We ran DFT (PBEsol) on a rutile cell of 8 TiO₂ formula units with 2 Ti replaced with Nd and 1 O atom removed (lowest arrangement found, stress-free, space group P1, the ideal rutile cell's axes a ≤ b) (remark: the same calculation in r2SCAN+rVV10 missed its lab check; the rutile cell is partly reconstructed; undoped rutile TiO2 comes out much too soft) and found that its soft-mode frequency (E ∥ a) is 237 cm⁻¹, its soft phonon frequency for polarization along b is 186 cm⁻¹, its soft-mode frequency along the c axis is 125 cm⁻¹, its proportion of the ionic dielectric response along a arising from the soft phonon is 0.18, its relative contribution of the soft mode to the lattice dielectric constant along b is 0.11 and its relative contribution of the soft mode to the lattice dielectric constant along c is 0.14.
When Ruddlesden-Popper Ba2HfO4 (stress-free, space group I4/mmm, the ideal Ruddlesden-Popper cell's axes a ≤ b) is calculated with DFT (PBEsol) (remark: the same calculation in r2SCAN+rVV10 missed its lab check), the soft-mode frequency (E ∥ a) is 94 cm⁻¹, the soft phonon frequency for polarization along b is 94 cm⁻¹, the soft-mode frequency along the c axis is 138 cm⁻¹, the proportion of the ionic dielectric response along a arising from the soft phonon is 0.62, the relative contribution of the soft mode to the lattice dielectric constant along b is 0.62 and the relative contribution of the soft mode to the lattice dielectric constant along c is 0.36.
When anatase-phase TiO₂ with 1 Ti replaced by Lu and 1 O replaced by F in a cell of 8 formula units (lowest arrangement found, stress-free, space group Cmm2, the ideal anatase cell's axes a ≤ b) is calculated with DFT (PBEsol) (remark: the same calculation in r2SCAN+rVV10 missed its lab check; the cell is polar, so this may be a frozen ferroelectric's response), the soft-mode frequency (E ∥ a) is 126 cm⁻¹, the soft phonon frequency for polarization along b is 53 cm⁻¹, the soft-mode frequency along the c axis is 341 cm⁻¹, the proportion of the ionic dielectric response along a arising from the soft phonon is 0.14, the relative contribution of the soft mode to the lattice dielectric constant along b is 0.39 and the relative contribution of the soft mode to the lattice dielectric constant along c is 0.49.
We ran r2SCAN+rVV10 on TiO₂ in the rutile structure with La on 2 of the Ti sites and H on 2 of the interstitial sites in 8 formula units (lowest arrangement found, stress-free, space group P-1, the ideal rutile cell's axes a ≤ b) (remark: this method missed its lab check; the rutile cell is probably only metastable; the rutile cell is partly reconstructed; functionals disagree on whether it's polar; undoped rutile TiO2 comes out much too soft) and found that its soft-mode frequency (E ∥ a) is 135 cm⁻¹, its soft phonon frequency for polarization along b is 57 cm⁻¹, its soft-mode frequency along the c axis is 57 cm⁻¹, its proportion of the ionic dielectric response along a arising from the soft phonon is 0.36, its relative contribution of the soft mode to the lattice dielectric constant along b is 0.15 and its relative contribution of the soft mode to the lattice dielectric constant along c is 0.32.
We ran r2SCAN+rVV10 on a rutile TiO₂/GeO₂ (101) superlattice (1 and 1 cation planes in turn, stress-free, space group P21/c, the ideal rutile cell's axes) (remark: this method missed its lab check; undoped rutile TiO2 comes out much too soft) and found that its soft-mode frequency (E ∥ a) is 75 cm⁻¹, its soft phonon frequency for polarization along b is 74 cm⁻¹, its soft-mode frequency along the c axis is 75 cm⁻¹, its proportion of the ionic dielectric response along a arising from the soft phonon is 0.83, its relative contribution of the soft mode to the lattice dielectric constant along b is 0.79 and its relative contribution of the soft mode to the lattice dielectric constant along c is 0.23.
When perovskite SrTiO₃ with 1 Mg substituting for Ti and 1 O vacancy per 8 formula units (lowest arrangement found, stress-free, space group P1, pseudocubic axes a ≤ b ≤ c) is calculated with DFT (PBEsol) (remark: the same calculation in r2SCAN+rVV10 missed its lab check; the cell is polar, so this may be a frozen ferroelectric's response; omits the quantum motion that keeps real SrTiO3 non-polar), the soft-mode frequency (E ∥ a) is 69 cm⁻¹, the soft phonon frequency for polarization along b is 69 cm⁻¹, the soft-mode frequency along the c axis is 30 cm⁻¹, the proportion of the ionic dielectric response along a arising from the soft phonon is 0.12, the relative contribution of the soft mode to the lattice dielectric constant along b is 0.17 and the relative contribution of the soft mode to the lattice dielectric constant along c is 0.72.
We ran DFT-LDA on a (101) superlattice of rutile TiO2 and SnO2 (1 and 1 cation planes in turn, stress-free, space group Pc, the ideal rutile cell's axes) (remark: the same calculation in r2SCAN+rVV10 missed its lab check; the cell is polar, so this may be a frozen ferroelectric's response; undoped rutile TiO2 comes out much too soft) and found that its soft-mode frequency (E ∥ a) is 103 cm⁻¹, its soft phonon frequency for polarization along b is 98 cm⁻¹, its soft-mode frequency along the c axis is 103 cm⁻¹, its proportion of the ionic dielectric response along a arising from the soft phonon is 0.25, its relative contribution of the soft mode to the lattice dielectric constant along b is 0.50 and its relative contribution of the soft mode to the lattice dielectric constant along c is 0.24.
We ran DFT (PBEsol) on TiO₂ in the rutile structure with Zn on 1 of the Ti sites and H on 2 of the interstitial sites in 8 formula units (lowest arrangement found, stress-free, space group Cm, the ideal rutile cell's axes a ≤ b) (remark: the same calculation in r2SCAN+rVV10 missed its lab check; undoped rutile TiO2 comes out much too soft) and found that its soft-mode frequency (E ∥ a) is 208 cm⁻¹, its soft phonon frequency for polarization along b is 218 cm⁻¹, its soft-mode frequency along the c axis is 108 cm⁻¹, its proportion of the ionic dielectric response along a arising from the soft phonon is 0.53, its relative contribution of the soft mode to the lattice dielectric constant along b is 0.26 and its relative contribution of the soft mode to the lattice dielectric constant along c is 0.30.
We ran DFT-LDA on tin-alloyed rutile TiO₂ containing 1 Sn in place of Ti per 8 formula units ((101) film clamped to the lattice of MoO2, space group P1, the ideal rutile cell's axes) (remark: the same calculation in r2SCAN+rVV10 missed its lab check; for one orientation of the dopants; the cell is polar, so this may be a frozen ferroelectric's response; r2SCAN+rVV10 missed a lab check of how strain shifts anatase's soft mode; undoped rutile TiO2 comes out much too soft) and found that its soft-mode frequency (E ∥ a) is 53 cm⁻¹, its soft phonon frequency for polarization along b is 53 cm⁻¹, its soft-mode frequency along the c axis is 109 cm⁻¹, its proportion of the ionic dielectric response along a arising from the soft phonon is 0.41, its relative contribution of the soft mode to the lattice dielectric constant along b is 0.43 and its relative contribution of the soft mode to the lattice dielectric constant along c is 0.42.
When an anatase cell of 8 TiO₂ units with 1 Y and 1 Ta occupying Ti positions (lowest arrangement found, stress-free, space group P1, the ideal anatase cell's axes a ≤ b) is calculated with DFT-LDA (remark: the same calculation in r2SCAN+rVV10 missed its lab check; the cell is polar, so this may be a frozen ferroelectric's response), the soft-mode frequency (E ∥ a) is 147 cm⁻¹, the soft phonon frequency for polarization along b is 30 cm⁻¹, the soft-mode frequency along the c axis is 267 cm⁻¹, the proportion of the ionic dielectric response along a arising from the soft phonon is 0.12, the relative contribution of the soft mode to the lattice dielectric constant along b is 0.46 and the relative contribution of the soft mode to the lattice dielectric constant along c is 0.22.
When a rutile cell of 8 TiO₂ formula units with 2 Ti replaced with Al and 1 O atom removed (lowest arrangement found, (110) film at -1% biaxial strain, space group Cm, the ideal rutile cell's axes a ≤ b) is calculated with r2SCAN+rVV10 (remark: this method missed its lab check; r2SCAN+rVV10 missed a lab check of how strain shifts anatase's soft mode; undoped rutile TiO2 comes out much too soft), the soft-mode frequency (E ∥ a) is 278 cm⁻¹, the soft phonon frequency for polarization along b is 278 cm⁻¹, the soft-mode frequency along the c axis is 181 cm⁻¹, the proportion of the ionic dielectric response along a arising from the soft phonon is 0.14, the relative contribution of the soft mode to the lattice dielectric constant along b is 0.14 and the relative contribution of the soft mode to the lattice dielectric constant along c is 0.35.
When perovskite SrTiO3 with 1 Ba for Sr in 4 formula units (stress-free, space group Pm, pseudocubic axes a ≤ b ≤ c) is calculated with DFT (PBEsol) (remark: the same calculation in r2SCAN+rVV10 missed its lab check; a lower form of the perovskite cell exists; the cell is polar, so this may be a frozen ferroelectric's response; omits the quantum motion that keeps real SrTiO3 non-polar), the soft-mode frequency (E ∥ a) is 74 cm⁻¹, the soft phonon frequency for polarization along b is 96 cm⁻¹, the soft-mode frequency along the c axis is 96 cm⁻¹, the proportion of the ionic dielectric response along a arising from the soft phonon is 0.89, the relative contribution of the soft mode to the lattice dielectric constant along b is 0.31 and the relative contribution of the soft mode to the lattice dielectric constant along c is 0.31.
We ran DFT (PBEsol) on a (001) SrTiO₃/CaTiO₃ perovskite SL (1 and 1 cation planes in turn, stress-free, space group Pmc21, pseudocubic axes a ≤ b) (remark: the same calculation in r2SCAN+rVV10 missed its lab check; the cell is polar, so this may be a frozen ferroelectric's response; omits the quantum motion that keeps real SrTiO3 non-polar) and found that its soft-mode frequency (E ∥ a) is 100 cm⁻¹, its soft phonon frequency for polarization along b is 100 cm⁻¹, its soft-mode frequency along the c axis is 66 cm⁻¹, its proportion of the ionic dielectric response along a arising from the soft phonon is 0.37, its relative contribution of the soft mode to the lattice dielectric constant along b is 0.37 and its relative contribution of the soft mode to the lattice dielectric constant along c is 0.93.
When a rutile TiO₂ supercell (8 formula units) with 1 Zn and 2 Sb substituting for Ti atoms (lowest arrangement found, stress-free, space group Imm2, the ideal rutile cell's axes a ≤ b) is calculated with r2SCAN+rVV10 (remark: this method missed its lab check; the cell is polar, so this may be a frozen ferroelectric's response; undoped rutile TiO2 comes out much too soft), the soft-mode frequency (E ∥ a) is 47 cm⁻¹, the soft phonon frequency for polarization along b is 47 cm⁻¹, the soft-mode frequency along the c axis is 237 cm⁻¹, the proportion of the ionic dielectric response along a arising from the soft phonon is 0.68, the relative contribution of the soft mode to the lattice dielectric constant along b is 0.68 and the relative contribution of the soft mode to the lattice dielectric constant along c is 0.22.
When the rutile modification of TiO₂ ((001) film strained 50% of the way to the lattice of IrO2, space group P42/mnm, the ideal rutile cell's axes a ≤ b) is calculated with DFT (PBEsol) (remark: the same calculation in r2SCAN+rVV10 missed its lab check; r2SCAN+rVV10 missed a lab check of how strain shifts anatase's soft mode; undoped rutile TiO2 comes out much too soft), the soft-mode frequency (E ∥ a) is 115 cm⁻¹, the soft phonon frequency for polarization along b is 115 cm⁻¹, the soft-mode frequency along the c axis is 92 cm⁻¹, the proportion of the ionic dielectric response along a arising from the soft phonon is 0.98, the relative contribution of the soft mode to the lattice dielectric constant along b is 0.98 and the relative contribution of the soft mode to the lattice dielectric constant along c is 1.
We ran DFT-LDA on the anatase polymorph of TiO₂ with 1 O-site vacancy and substitution of 1 Ti by Mg per 16 formula units (lowest arrangement found, stress-free, space group Pm, the ideal anatase cell's axes a ≤ b) (remark: the same calculation in r2SCAN+rVV10 missed its lab check; the cell is polar, so this may be a frozen ferroelectric's response) and found that its soft-mode frequency (E ∥ a) is 200 cm⁻¹, its soft phonon frequency for polarization along b is 253 cm⁻¹, its soft-mode frequency along the c axis is 327 cm⁻¹, its proportion of the ionic dielectric response along a arising from the soft phonon is 0.18, its relative contribution of the soft mode to the lattice dielectric constant along b is 0.34 and its relative contribution of the soft mode to the lattice dielectric constant along c is 0.19.